HSE06 hybrid DFT run on InAu2Ni [#139], (100) surface, 4.0 Å film finished: computed E_g = 0.00 eV